First-principles data

- Ti4PAsBiSb in P2/m, no. 10: DFT-PBEsol lowest optical phonon at the zone centre (negative if imaginary) 60.67 cm⁻¹
- Au2AgNiIn2 in C2, no. 5, under biaxial strain of +1% in the (010) plane: DFT-r2SCAN lattice constant a 9.078 Å, lattice constant b 5.260 Å, lattice constant c 5.375 Å, density 11.86 g/cm³, mean distance to the nearest neighbour 2.648 Å, shortest distance from Au to its first shell of neighbours 2.604 Å
- Ga2SbAs in I-42d: SevenNet-l3i5 (machine-learned potential) lowest optical phonon at the zone centre (negative if imaginary) 68.40 cm⁻¹
- NiSnGe in F-43m: DFT-PBEsol resistivity at 300 K 11.7 μΩ cm
- InSb3STe5 in Pm, no. 6: rVV10 (remark: without LO-TO splitting) highest zone-center phonon 164 cm-1
- Mn6SSe2Te3 in Pm, no. 6: HISS (remark: not the ground state) volume 28.9 Å³/atom
- Mo2RuNi in Pmmm, no. 47: MACE-MPA-0 (machine-learned potential) (remark: without LO-TO splitting) highest zone-center phonon 181 cm-1
- Na2HfBrI5 in I4mm, no. 107: DFT-r2SCAN formation energy -1.39 eV/atom
- 1T-PdS2: rVV10 density of states within about 0.4 eV of the Fermi level 0.358 states/eV per atom, highest zone-centre vibration of the computed cell 305.3 cm⁻¹
- FePbF6 in Fm-3m, no. 225: DFT-PBEsol lowest optical phonon at the zone centre (negative if imaginary) 18.12 cm⁻¹
- L12 ScIr3: mBEEF density of states within about 0.2 eV of the Fermi level 0.991 states/eV per atom, mean Fermi velocity 4.098 10⁵ m/s
- TiSn2Te6 in P-31m, no. 162: HSE06+D3(BJ) computed band gap 0.00 eV